{"compound": "CsLaS2 (cesium lanthanum sulfide)", "space_group": "R-3m", "method": "r²SCAN+rVV10", "volume [Å³/atom]": 32.3}
{"compound": "intermetallic RuRh3Be16Al4", "space_group": "P-43m", "method": "r2SCAN meta-GGA", "net moment [μB/atom]": 0.00}
{"compound": "langbeinite-type Cs2Ni2Mo3O12", "method": "r²SCAN+U", "volume [Å³/atom]": 16.5}
{"compound": "intermetallic OsIr3Al4", "space_group": "P4/mmm", "method": "r2SCAN meta-GGA", "density [g/cm³]": 13.56, "energy above competing phases [meV/atom]": 13, "cohesive energy [eV/atom]": 6.42, "states at Fermi level [per eV per atom]": 0.16}
{"compound": "intermetallic Ni2Zn2Ga", "space_group": "P-3m1", "system": "spin-orbit: if heavy", "method": "r2SCAN meta-GGA", "phonon-limited resistivity at 300 K along the best direction in r2SCAN, with any correction for spin-orbit coupling [μΩ cm]": 10.02, "ratio of the highest to the lowest resistivity by direction in r2SCAN, with any correction for spin-orbit coupling": 1.27, "phonon-limited resistivity at 77 K by Ziman's formula in r2SCAN, with any correction for spin-orbit coupling [μΩ cm]": 1.89, "rise of the phonon-limited resistivity with temperature at 300 K in r2SCAN, with any correction for spin-orbit coupling [% per K]": 0.356, "Drude lifetime of the electrons at 300 K in r2SCAN, with any correction for spin-orbit coupling [fs]": 10.3, "plasma energy in r2SCAN, with any correction for spin-orbit coupling [eV]": 6.65}
{"compound": "Ca2FePdH6 (calcium iron palladium hydride)", "space_group": "P-3m1", "method": "r²SCAN's bands fitted to HSE06's (with spin-orbit coupling)", "band gap of the bands used, in HSE06 with spin-orbit coupling, negative for an overlap [eV]": 1.80}
{"compound": "Cu3Zn5Al3", "space_group": "R3m", "method": "r2SCAN meta-GGA", "root-mean-square Fermi velocity [10⁵ m/s]": 8.93, "plasma frequency along a [eV]": 5.91, "plasma frequency along b [eV]": 5.91, "plasma frequency along c [eV]": 5.21}
{"compound": "Y3C2 (yttrium carbide)", "space_group": "P-3m1", "method": "DFT (PBEsol)", "phonon-limited resistivity at 300 K [μΩ cm]": 48.0}
{"compound": "chalcopyrite CuAlSe2", "measured": "band gap 2.7 eV (chalcopyrite, direct)", "method": "HSE06 hybrid DFT", "calculated band gap [eV]": 2.28}
{"compound": "Cd3Sb2O8", "space_group": "C2/m", "system": "(2 0 -1) facet", "method": "r2SCAN meta-GGA", "surface energy [J/m2]": 0.89}
{"compound": "Pb3Re3O11 (lead rhenium oxide)", "space_group": "Pn-3", "method": "r2SCAN meta-GGA", "volume [Å³/atom]": 13.0}
{"compound": "K2Mg3Te4 (potassium magnesium telluride)", "space_group": "Cm", "method": "r²SCAN+rVV10", "net moment [μB/atom]": 0.00}
{"compound": "Zr3Ti2Ir3", "space_group": "P63/mcm", "method": "r²SCAN with the coupling to phonons", "Sommerfeld coefficient γ in r2SCAN [mJ/(mol K²)]": 28.45}
{"compound": "ZrW2O8 (zirconium tungsten oxide)", "space_group": "C2/c", "method": "HSE06 hybrid DFT", "energy of formation [eV/atom]": -2.49}
{"compound": "Bi3O3S", "space_group": "R-3", "system": "(11-26) facet", "method": "r2SCAN meta-GGA", "surface energy [J/m2]": 0.27}
{"compound": "PbBi3", "space_group": "C2/m", "method": "r²SCAN+rVV10", "volume [Å³/atom]": 33.8}